Computed values

1. Cu2Al (I4/mmm): optB88-vdW cell volume per atom 13.0 Å3/atom
2. Ge3TiO8 (Pmmm): WC cell volume per atom 9.9 Å3/atom
3. Zn2HfSnO6 (R3): DFT-HSE06 cell volume per atom 11.5 Å3/atom
4. PtPdNi₂Si₂ (P4mm, #99): WC cell volume per atom 12.6 Å3/atom